Calculated properties

## Ba3GeS4 (No. 221)
optB88-vdW results
remark: without LO-TO splitting
top zone-centre optical mode: 210 cm⁻¹

## ordered Hf0.5Zr0.5O2 (No. 11), +1% biaxial strain in the (001) plane
HSE06@PBE results
calculated band-gap energy: 6.26 eV

## ZnSiN2 (P-6m2), at 2 GPa
rev-vdW-DF2 results
average volume per atom: 11.7 Å^3/atom

## AlMnLa2O6 (No. 123)
hybrid DFT (HSE06) results
max. atomic spin moment ms: 3.365 μ_B

## MgSnO3 (P4mm)
PBE+D3(BJ) results
remark: doubtful
hole eff. mass (directional harmonic avg.): 2.476 m_e

## ScTaO4 (P-4m2), at 4 GPa
PET-OMAD-S (machine-learned potential) results
average volume per atom: 10.2 Å^3/atom

## Si7C (No. 156), -1.6% uniaxial strain along [11-20]
DFT-PBE results
density of states at the Fermi energy: 0.093 states/eV per atom
total energy per atom referenced to zero strain: 2.015 meV atom⁻¹
σ (uniaxial, tension positive): -2.251 GPa

## NaCl-type BaS, -1% uniaxial strain along [001]
hybrid DFT (HSE06) results
calculated band-gap energy: 3.11 eV
expt.: unstrained BaS (Fm-3m): band gap 4.0 eV